At the HSE06 hybrid DFT level, Te substitutional at the S site of freestanding single-layer 2H-MoS2 shows a lowest-energy charge state for a mid-gap Fermi level of 0.00 e and an only stable charge state of 0.00 e.